Calculated properties

* ScBiSb2Se2Te4, 2D sheet, +3% uniaxial strain along a shortest lattice vector, other dimensions held: GGA-PBE conduction-band effective mass 0.18 mₑ